| Formula | Symmetry | System | Functional | Surface energy [J/m²] |
|---|---|---|---|---|
| Ca3AlSb3 | Pnma | (101) surface | DFT (r2SCAN) | 0.57 |